First-principles data

Q: What does r²SCAN+rVV10 give for a tetragonal P4mm PbZr0.5Ti0.5O3(001) slab between two TiC(001) contacts held at the same potential (16 cation planes thick, ending in (Zr,Ti)O2 below and PbO above, ordered alloy, rock-salt TiC strained to fit the film, abrupt single-domain model, polarized away from the top interface, planes counted from the interface that the polarization points away from) (remark: not checked against measurements; the electrode is strained by up to 7.7%)?
A: The average cation Bader charge in cation layer 13 is 1.40 e, the average cation Bader charge in cation layer 14 is 2.47 e, the average cation Bader charge in cation layer 15 is 1.39 e and the average cation Bader charge in cation layer 16 is 2.31 e.